Computed values

clean Ru(0001), surface Ru atom (bonded to 9 Ru, and to C and Ru of the adsorbate; level with the adsorbate-free surface's top heavy atom) beside intact adsorbed (benzene)(1,3-cyclohexadiene)ruthenium, surface coverage 0.99 nm⁻² by r²SCAN on r²SCAN+rVV10 geometries (remark: partly dissociated, with a bond stretched by over 18%; at best metastable, as a reacted form is lower) => Bader charge of Ru (ground state) 0.04 e, Bader charge of Ru (with the core hole, counting its charge) -0.26 e